Nb4AlC2P [#187], germanium atom occupying an aluminum lattice site (Ge_Al), 1 in every 4 substituted | rMS-RPBEl | electronic DOS in a window of about ±0.4 eV centered on the Fermi energy 0.378 states/eV per atom
Sc2Pd2Sn [#127] | HSEsol+SOC | electronic DOS in a window of about ±0.4 eV centered on the Fermi energy 0.376 states/eV per atom
Ga3N2As [#156], neutral arsenic monovacancy (V_As) (site 1 of 2), supercell of 36 atoms | DFT-HSE06 | electronic DOS in a window of about ±0.4 eV centered on the Fermi energy 0.043 states/eV per atom
FeGa5 [I4/mcm], Zn substituting for Ga (2-fold site), 1 in 20 | DFT-PBEsol | electronic DOS in a window of about ±0.4 eV centered on the Fermi energy 0.602 states/eV per atom | spin polarisation near the Fermi level -20.54 % | highest spin magnetic moment among all atomic sites 0.732 μ_B